We ran DFT (PBEsol) on rhombohedral Au2 Nb3 Ti3 in R32 (remark: without LO-TO splitting) and found that its maximum zone-center phonon frequency (no LO-TO splitting) is 325 cm-1. We ran DFT (r2SCAN) on cubic Ag3 Te4 V1 in P-43m (+2% biaxial strain in the (110) plane, other dimensions held) (remark: without LO-TO splitting) and found that its maximum zone-center phonon frequency (no LO-TO splitting) is 261 cm-1. We ran SevenNet-0 (machine-learned potential) on triclinic Cl5 Li1 Sn2 in P1 (remark: without LO-TO splitting) and found that its maximum zone-center phonon frequency (no LO-TO splitting) is 271 cm-1. When FeB in Cmcm (+6.75% shear strain between [100] and [001]) is calculated with DFT (PBEsol) (remark: without LO-TO splitting), the maximum zone-center phonon frequency (no LO-TO splitting) is 773 cm-1.